Computed values

crystal	functional	length of the new tantalum–oxygen bond in the first reaction product [Å]	Ta–O Mayer bond order in the first product (new bond)	Hirshfeld charge of Ta in the first product [e]	H-N distance (new bond, second product) [Å]	Mayer bond order between the newly bonded H and N atoms in the second product
gas-phase protolysis Ta((CH3)3CN)(N(CH3)2)3 + H2O2 → Ta((CH3)3CN)(N(CH3)2)2(OOH) + HN(CH3)2	ωB97X-D3(BJ)	2.01	1.09	0.67	1.01	0.98